orthorhombic Nd₃NS₃ [Pnma] was studied in r²SCAN, where its number of electrons in occupied 5d states per Nd atom equals 1.7, its occupied Nd 5d band center relative to the valence band maximum equals -2.77 eV, its number of electrons in occupied 2p states per N atom equals 4.0, its occupied N 2p band center relative to the valence band maximum equals -1.02 eV, its number of electrons in occupied 3p states per S atom equals 4.8 and its occupied S 3p band center relative to the valence band maximum equals -2.10 eV.
tetragonal LaB₄ (lanthanum tetraboride) [P4/mbm] was studied in r²SCAN, where its number of electrons in occupied 5d states per La atom equals 1.9, its barycentre of the filled part of the La 5d band referenced to the Fermi energy equals -3.78 eV, its number of electrons in occupied 4f states per La atom equals 0.2, its barycentre of the filled part of the La 4f band referenced to the Fermi energy equals -2.55 eV, its number of electrons in occupied 2p states per B atom equals 2.4 and its barycentre of the filled part of the B 2p band referenced to the Fermi energy equals -4.69 eV.
Within r²SCAN, orthorhombic Ta₁₄NbV [Cmmm] is found to have a number of electrons in occupied 5d states per Ta atom of 4.0, a barycentre of the filled part of the Ta 5d band referenced to the Fermi energy of -1.74 eV, a number of electrons in occupied 4d states per Nb atom of 4.4, a barycentre of the filled part of the Nb 4d band referenced to the Fermi energy of -1.70 eV, a number of electrons in occupied 3d states per V atom of 3.8 and a barycentre of the filled part of the V 3d band referenced to the Fermi energy of -1.41 eV.
Within r2SCAN+U+rVV10, GdCrI6 [C2] is found to have a number of electrons in occupied 5d states per Gd atom of 1.8, a number of electrons in occupied 4f states per Gd atom of 7.1, an occupied Gd 4f band center relative to the valence band maximum of -4.69 eV, a number of electrons in occupied 3d states per Cr atom of 4.7, an occupied Cr 3d band center relative to the valence band maximum of -2.38 eV and a number of electrons in occupied 5p states per I atom of 5.3.
rhombohedral Na₃Ag₃HgCl₈ [R-3m] was studied in r²SCAN, where its number of electrons in occupied 4d states per Ag atom equals 9.9, its occupied Ag 4d band center relative to the valence band maximum equals -1.42 eV, its number of electrons in occupied 5d states per Hg atom equals 10, its occupied Hg 5d band center relative to the valence band maximum equals -5.75 eV, its number of electrons in occupied 3p states per Cl atom equals 5.7 and its occupied Cl 3p band center relative to the valence band maximum equals -2.43 eV.
tetragonal La₂Rh₄CuP₃ [P-4m2] was studied in r²SCAN, where its number of electrons in occupied 3d states per Cu atom equals 9.7, its barycentre of the filled part of the Cu 3d band referenced to the Fermi energy equals -3.05 eV, its number of electrons in occupied 3p states per P atom equals 3.5 and its barycentre of the filled part of the P 3p band referenced to the Fermi energy equals -4.55 eV.
tetragonal SmPd₂As₂ [I4/mmm] was studied in r²SCAN, where its number of electrons in occupied 4p states per As atom equals 3.6 and its barycentre of the filled part of the As 4p band referenced to the Fermi energy equals -4.55 eV.
monoclinic La₈Au₂Ga [C2/m] was studied in r²SCAN, where its number of electrons in occupied 4s states per Ga atom equals 1.2, its barycentre of the filled part of the Ga 4s band referenced to the Fermi energy equals -5.96 eV, its number of electrons in occupied 4p states per Ga atom equals 2.1 and its barycentre of the filled part of the Ga 4p band referenced to the Fermi energy equals -1.44 eV.
triclinic AuSbCl₆ [P-1] was studied in r2SCAN+rVV10, where its number of electrons in occupied 5d states per Au atom equals 9.6, its occupied Au 5d band center relative to the valence band maximum equals -1.96 eV, its number of electrons in occupied 5s states per Sb atom equals 1.3, its occupied Sb 5s band center relative to the valence band maximum equals -10.77 eV, its number of electrons in occupied 5p states per Sb atom equals 2.2 and its number of electrons in occupied 3p states per Cl atom equals 5.3.
Within r²SCAN, triclinic LaFeN₃ [P-1] is found to have a number of electrons in occupied 5d states per La atom of 1.4, a barycentre of the filled part of the La 5d band referenced to the Fermi energy of -3.79 eV, a number of electrons in occupied 4f states per La atom of 0.2, a barycentre of the filled part of the La 4f band referenced to the Fermi energy of -2.29 eV, a number of electrons in occupied 3d states per Fe atom of 6.3 and a barycentre of the filled part of the Fe 3d band referenced to the Fermi energy of -3.28 eV.
orthorhombic Y₇Ni₂Se₂ [Imm2] was studied in r²SCAN, where its number of electrons in occupied 4d states per Y atom equals 2.1, its barycentre of the filled part of the Y 4d band referenced to the Fermi energy equals -1.72 eV, its number of electrons in occupied 3d states per Ni atom equals 8.8, its barycentre of the filled part of the Ni 3d band referenced to the Fermi energy equals -2.02 eV, its number of electrons in occupied 4p states per Se atom equals 4.7 and its barycentre of the filled part of the Se 4p band referenced to the Fermi energy equals -4.62 eV.
tetragonal Ca₂Mg₂In₂N [I4₁/amd] was studied in r²SCAN, where its number of electrons in occupied 5s states per In atom equals 1.4, its barycentre of the filled part of the In 5s band referenced to the Fermi energy equals -5.57 eV, its number of electrons in occupied 5p states per In atom equals 3.1, its barycentre of the filled part of the In 5p band referenced to the Fermi energy equals -2.22 eV, its number of electrons in occupied 2p states per N atom equals 4.9 and its barycentre of the filled part of the N 2p band referenced to the Fermi energy equals -2.80 eV.
monoclinic Ti₄Nb₅In₂ [C2/m] was studied in r²SCAN, where its number of electrons in occupied 5p states per In atom equals 2.5 and its barycentre of the filled part of the In 5p band referenced to the Fermi energy equals -2.48 eV.
tetragonal CaNiGeN [P4/nmm] was studied in r²SCAN, where its number of electrons in occupied 3d states per Ni atom equals 8.9, its barycentre of the filled part of the Ni 3d band referenced to the Fermi energy equals -2.17 eV, its number of electrons in occupied 4s states per Ge atom equals 1.4, its barycentre of the filled part of the Ge 4s band referenced to the Fermi energy equals -9.31 eV, its number of electrons in occupied 4p states per Ge atom equals 2.6 and its barycentre of the filled part of the Ge 4p band referenced to the Fermi energy equals -3.88 eV.
Within r²SCAN, triclinic In₅Ga₂Sn [P-1] is found to have a number of electrons in occupied 4p states per Ga atom of 2.0, a barycentre of the filled part of the Ga 4p band referenced to the Fermi energy of -3.38 eV, a number of electrons in occupied 5s states per Sn atom of 1.5, a barycentre of the filled part of the Sn 5s band referenced to the Fermi energy of -6.73 eV, a number of electrons in occupied 5p states per Sn atom of 2.4 and a barycentre of the filled part of the Sn 5p band referenced to the Fermi energy of -2.84 eV.
orthorhombic EuBiW₂O₉ [Pnma] was studied in r²SCAN, where its number of electrons in occupied 5d states per Eu atom equals 1.1, its occupied Eu 5d band center relative to the valence band maximum equals -3.51 eV, its number of electrons in occupied 4f states per Eu atom equals 6.2, its occupied Eu 4f band center relative to the valence band maximum equals -1.18 eV, its number of electrons in occupied 6s states per Bi atom equals 1.8 and its occupied Bi 6s band center relative to the valence band maximum equals -7.89 eV.
cesium silver antimony iodide double perovskite was studied in r2SCAN+rVV10, where its number of electrons in occupied 5p states per Sb atom equals 2.5, its number of electrons in occupied 5p states per I atom equals 5.4 and its occupied I 5p band center relative to the valence band maximum equals -2.22 eV.
Within r²SCAN, orthorhombic VCoAs [Pnma] is found to have a number of electrons in occupied 4p states per As atom of 3.8 and an occupied As 4p band center relative to the valence band maximum of -5.14 eV.
monoclinic C₂H₅FeN₂O₂S [P2₁/c] was studied in r2SCAN+rVV10, where its number of electrons in occupied 3d states per Fe atom equals 6.5, its occupied Fe 3d band center relative to the valence band maximum equals -1.92 eV, its number of electrons in occupied 2p states per C atom equals 3.1, its occupied C 2p band center relative to the valence band maximum equals -4.97 eV, its number of electrons in occupied 2p states per O atom equals 3.9 and its occupied O 2p band center relative to the valence band maximum equals -6.13 eV.
monoclinic Y₂NiGa₃ [Cm] was studied in r²SCAN, where its number of electrons in occupied 4p states per Ga atom equals 2.3 and its barycentre of the filled part of the Ga 4p band referenced to the Fermi energy equals -2.67 eV.
tetragonal Sr₅In₂Sn [I4/mcm] was studied in r²SCAN, where its number of electrons in occupied 5s states per In atom equals 1.5, its barycentre of the filled part of the In 5s band referenced to the Fermi energy equals -5.22 eV, its number of electrons in occupied 5p states per In atom equals 3.2, its barycentre of the filled part of the In 5p band referenced to the Fermi energy equals -1.09 eV, its number of electrons in occupied 5s states per Sn atom equals 1.7 and its barycentre of the filled part of the Sn 5s band referenced to the Fermi energy equals -6.66 eV.
Within r²SCAN, glaserite-type Tl2MoO4 [P-3m1] is found to have a number of electrons in occupied 6s states per Tl atom of 1.8, an occupied Tl 6s band center relative to the valence band maximum of -2.78 eV, a number of electrons in occupied 6p states per Tl atom of 0.5, an occupied Tl 6p band center relative to the valence band maximum of -3.03 eV, a number of electrons in occupied 4d states per Mo atom of 3.5 and an occupied Mo 4d band center relative to the valence band maximum of -4.02 eV.
Mg6Pd10Ag [P-31m] was studied in r²SCAN, where its number of electrons in occupied 4d states per Pd atom equals 9.6, its barycentre of the filled part of the Pd 4d band referenced to the Fermi energy equals -2.78 eV, its number of electrons in occupied 4d states per Ag atom equals 9.9 and its barycentre of the filled part of the Ag 4d band referenced to the Fermi energy equals -4.84 eV.
Within r2SCAN+rVV10, orthorhombic CdZn₄Te₄S [Imm2] is found to have a number of electrons in occupied 5p states per Te atom of 5.1, an occupied Te 5p band center relative to the valence band maximum of -2.40 eV, a number of electrons in occupied 3p states per S atom of 5.2 and an occupied S 3p band center relative to the valence band maximum of -3.23 eV.
monoclinic Ni₃Al₅ [C2/c] was studied in r²SCAN, where its number of electrons in occupied 3d states per Ni atom equals 8.9, its barycentre of the filled part of the Ni 3d band referenced to the Fermi energy equals -2.52 eV, its number of electrons in occupied 3p states per Al atom equals 2.3 and its barycentre of the filled part of the Al 3p band referenced to the Fermi energy equals -4.57 eV.
Within r²SCAN, hexagonal Pu₅Pt₃ [P6₃/mcm] is found to have a number of electrons in occupied 6d states per Pu atom of 2.2, a barycentre of the filled part of the Pu 6d band referenced to the Fermi energy of -2.62 eV, a number of electrons in occupied 5f states per Pu atom of 5.4, a barycentre of the filled part of the Pu 5f band referenced to the Fermi energy of -1.09 eV, a number of electrons in occupied 5d states per Pt atom of 8.8 and a barycentre of the filled part of the Pt 5d band referenced to the Fermi energy of -3.77 eV.
orthorhombic SrAu₄Si₂ [Cmmm] was studied in r²SCAN, where its number of electrons in occupied 5d states per Au atom equals 9.7, its barycentre of the filled part of the Au 5d band referenced to the Fermi energy equals -4.98 eV, its number of electrons in occupied 3p states per Si atom equals 3.3 and its barycentre of the filled part of the Si 3p band referenced to the Fermi energy equals -3.98 eV.
Within r²SCAN, tetragonal LaRh₂GeSi [I4mm] is found to have a number of electrons in occupied 4s states per Ge atom of 1.3, a barycentre of the filled part of the Ge 4s band referenced to the Fermi energy of -9.39 eV, a number of electrons in occupied 4p states per Ge atom of 2.7, a barycentre of the filled part of the Ge 4p band referenced to the Fermi energy of -3.57 eV, a number of electrons in occupied 3p states per Si atom of 2.6 and a barycentre of the filled part of the Si 3p band referenced to the Fermi energy of -3.81 eV.
Within r2SCAN+rVV10, C18H14ClF3O2 [P21] is found to have a number of electrons in occupied 2p states per C atom of 2.7, an occupied C 2p band center relative to the valence band maximum of -4.77 eV, a number of electrons in occupied 1s states per H atom of 0.7, an occupied H 1s band center relative to the valence band maximum of -5.23 eV, a number of electrons in occupied 2p states per O atom of 4.5 and an occupied O 2p band center relative to the valence band maximum of -4.47 eV.
Within r2SCAN+U+rVV10, trigonal Tl₃Mn₂PdCl₉ [P-3m1] is found to have a number of electrons in occupied 6s states per Tl atom of 2.0, an occupied Tl 6s band center relative to the valence band maximum of -3.38 eV, a number of electrons in occupied 6p states per Tl atom of 0.7, a number of electrons in occupied 3d states per Mn atom of 5.2, an occupied Mn 3d band center relative to the valence band maximum of -2.90 eV and a number of electrons in occupied 4d states per Pd atom of 8.7.
Within r2SCAN+rVV10, monoclinic KF·4H₂O [P2₁/c] is found to have a number of electrons in occupied 3p states per K atom of 6.0, an occupied K 3p band center relative to the valence band maximum of -9.74 eV, a number of electrons in occupied 2p states per O atom of 5.1, an occupied O 2p band center relative to the valence band maximum of -2.37 eV, a number of electrons in occupied 1s states per H atom of 0.4 and an occupied H 1s band center relative to the valence band maximum of -5.66 eV.
Within r2SCAN+rVV10, monoclinic C₈H₁₃Br₂NO₄ [P2₁] is found to have a number of electrons in occupied 2p states per N atom of 2.1, an occupied N 2p band center relative to the valence band maximum of -7.53 eV, a number of electrons in occupied 4p states per Br atom of 5.1 and an occupied Br 4p band center relative to the valence band maximum of -1.04 eV.